Computed values

crystal, symmetry, case, theory, remark, surface formation energy [J/m^2], observed
U₂Ir₃Zn, "P6₃/mmc, no. 194", (101̄3) surface plane, DFT-r2SCAN, -, 1.81, -
LiF, Fm-3m, (100) surface, DFT-r2SCAN, -, 0.43, "surface energy 0.34 J/m² (single crystal, (100) face, low temperature, cleavage)"
BeSiN2, R32, (10-14) surface, DFT-r2SCAN, -, 1.79, -
ZrNb₃Mn₄Sb₄, "P4̄3m, no. 215", (100) surface plane, DFT-PBEsol, -, 1.82, -
Ac₄AgGeP₃, "R3m, no. 160", (101̄1) surface plane, r²SCAN+rVV10, -, 0.74, -
Ni₂Pd₇Sb, "C2/m, no. 12", (112̄) surface plane, DFT-r2SCAN, -, 1.36, -
Ca₂SiO₄, "P4̄2m, no. 111", (101) surface plane, DFT-r2SCAN, may be polar, 1.33, -
Ac2O2Se, I4/mmm, (001) surface, r²SCAN+rVV10, -, 0.94, -
Ga₂Se₂S, "Cc, no. 9", (021) surface plane, r²SCAN+rVV10, -, 0.63, -
Ta7MnC8, Fm-3m, (100) surface, DFT-r2SCAN, -, 1.49, -
Ni₃Pt₄, "Immm, no. 71", (100) surface plane, DFT-r2SCAN, -, 2.20, -
PtTiO₄, "Cmmm, no. 65", (130) surface plane, DFT-r2SCAN, may be polar, 1.49, -
Ti₂P, "Pnnm, no. 58", (210) surface plane, DFT-r2SCAN, -, 2.30, -
MgAlNbWN₄, "Pmma, no. 51", (001) surface plane, DFT-r2SCAN, may be polar, 2.64, -
FePTe, "P2₁/c, no. 14", "(311̄) surface plane, no spin", DFT-r2SCAN, -, 1.14, -
Mo₄Fe₄GeSi₃, "Pmn2₁, no. 31", "(221) surface plane, no spin", DFT-PBEsol, -, 2.61, -
half-Heusler LiMgAs, -, (111) surface plane, DFT-r2SCAN, may be polar, 0.73, -
Sc₃Co₄Pd₂In₃, "P3̄m1, no. 164", (011̄3) surface plane, DFT-r2SCAN, -, 1.69, -
full-Heusler Pd₂TiSn, -, (331) surface plane, DFT-r2SCAN, -, 1.42, -
MnNbN, P4/nmm, (001) surface, DFT-r2SCAN, -, 1.29, -
Fe4Ge3Si, R3, (01-12) surface, DFT-r2SCAN, -, 1.26, -
Mg₃Be₁₃N₁₁, "P6₃/mmc, no. 194", (0001) surface plane, DFT-PBEsol, -, 1.41, -
hexagonal BaTiS₃, "P6₃cm, no. 185", (101̄0) surface plane, DFT-r2SCAN, -, 0.37, -
GaSe, "Pmn2₁, no. 31", (001) surface plane, r²SCAN+rVV10, may be polar, 0.71, -
AlCrO2, R-3m, (01-18) surface, DFT-r2SCAN, -, 1.78, -
CaNiPd2, P4/mmm, (211) surface, DFT-PBEsol, perhaps lowered by a distortion, 1.07, -
LiAlH4, P2/c, (010) surface, DFT-r2SCAN, -, 0.29, -
Zr₃RuO, "Cmcm, no. 63", (011) surface plane, DFT-r2SCAN, -, 1.92, -
Tl₈In₆Se₁₁, "Cm, no. 8", (110) surface plane, r²SCAN+rVV10, -, 0.41, -
Na₂CoAlO₄, "Imma, no. 74", "(110) surface plane, no spin", DFT-r2SCAN, -, 0.94, -
Mg₄(CN₂)N₂, "Pnma, no. 62", (001) surface plane, DFT-r2SCAN, -, 1.09, -
Tl₂BaTe₂O₈, "R3̄m, no. 166", (0001) surface plane, DFT-r2SCAN, -, 0.18, -